Calculated properties

Within HSE, BiAl(BO3)2 (C2) is found to have a calculated minimum vertical gap between the valence and conduction bands of 6.14 eV.

CaB5C (P4mm) was studied in GGA-PBEsol, where its enthalpy of formation equals -0.24 eV per atom.

Within r²SCAN, Li2TiO3 (Pmmn) is found to have a calculated energy gap of 3.07 eV.

Within r²SCAN, Li5ScCl8 (Cmmm) (remark: without LO-TO splitting) is found to have a highest Γ-point phonon frequency of 389 cm^-1.

Within r²SCAN, BeO (P63/mmc) is found to have a total magnetic moment per atom of 0.00 μ_B/atom.

Zr6CoSb2 (P-62m) was studied in r²SCAN, where its electrical resistivity at 300 K equals 57.2 uOhm cm.

KBaBi (P6_3/mmc) was studied in HSE, where its enthalpy of formation equals -0.86 eV per atom.

Na24BeTe7F12 (P-43m) was studied in r²SCAN, where its calculated minimum vertical gap between the valence and conduction bands equals 3.06 eV.

Within r²SCAN+rVV10, LiAuSn (P6_3/mmc) is found to have a volumetric mass density of 9.40 g/cc, a ΔE vs. competing phases of 2 meV atom⁻¹, an E_coh per atom of 3.38 eV per atom and an electronic density of states at the Fermi level N(E_F) of 0.24 per eV per atom.

lithium azide (LiN3) (C2/m) was studied in HSE, where its total magnetic moment per atom equals 0.00 μ_B/atom.

K3SbSe3S (R3c) (gap: HSE06, wavelength: 589, thickness: 500) was studied in an independent-particle absorption spectrum (r²SCAN+rVV10, shifted to HSE06's gap), where its calculated blueshift of the optical absorption onset from the electronic band gap equals 0.44 eV, its refractive index at 589 nm equals 2.29 and its optical anisotropy Δn (589 nm) equals 0.099.

Within a learned potential, on a structure that the potential relaxed and DFT didn't, Na2PtP (R3m) is found to have a volume after relaxation with a machine-learning interatomic potential instead of DFT of 18.62 Å^3/atom, a formation energy from a machine-learning potential on its own relaxed structure without DFT relaxation of -0.390 eV per atom and a MLIP energy above competing phases (MLIP-relaxed structure, no DFT relaxation) of 101 meV atom⁻¹.

Within r²SCAN, BaAgCu3S3 (Cmcm) is found to have a calculated energy gap of 0.77 eV.

NiSbTe (P3m1) was studied in r²SCAN+rVV10, where its total solar absorptance of a smooth, flat surface equals 37 %, its −ε′/ε″ (633 nm) equals 0.17, its R at 633 nm equals 63 %, its visible light transmittance of a film 10 nm thick equals 18 %, its polarised reflectance contrast ΔR at 633 nm equals 5 points and its average interband ε_2 from 800 to 2500 nm equals 26.1.

Within r²SCAN+rVV10, Zn2PCl (Pna2_1) is found to have a volumetric mass density of 3.80 g/cc, a ΔE vs. competing phases of 24 meV atom⁻¹ and an E_coh per atom of 2.73 eV per atom.

Within r²SCAN+rVV10, Rb2HgCl4 (P4/mmm) is found to have an atomic volume of 33.2 Å^3/atom.

Within r²SCAN, SrGaAlO4 (P2_1) is found to have a calculated energy gap of 4.38 eV.

KI2O5F (P2_1) was studied in r²SCAN, where its electronic contribution to the dielectric constant equals 3.14.

CsBS2 (I4/mcm) was studied in r²SCAN+rVV10, where its total (electronic + ionic) dielectric constant equals 4.9.

LiAg7 (Fm-3m) was studied in GGA-PBEsol, where its constant-volume pressure rise per kelvin at 300 K from DFT-PBEsol equals 5.43 MPa/K and its bulk modulus × (average linear CTE at 300 K)² from PBEsol equals 30.8 J/(m³ K²).

Within r²SCAN, NaAgY2S4 (Imma) is found to have a total magnetic moment per atom of 0.00 μ_B/atom.

CdInGaS4 (R3m) was studied in DD-r²SCANH with spin-orbit coupling, where its lowest direct band-to-band transition energy minus band gap in DD-r2SCANH equals 0.00 eV.

HgV2O6 (C2/m) was studied in r²SCAN+D4, where its calculated energy gap equals 2.32 eV.

Within r²SCAN+rVV10, for the best-conducting or the mean polarisation, Li5Hg2Bi5 (P4mm) is found to have a first plasmon energy E_p (best-conducting or mean polarisation) of 11.98 eV.